- BiSb3Sc4 in I4/mmm: r²SCAN+rVV10 ε1 at 633 nm 8.2, imaginary relative permittivity (2nk) at 633 nm 16
- Pd8Ti in I4/mmm: r²SCAN ε1 at 633 nm -8.7, imaginary relative permittivity (2nk) at 633 nm 30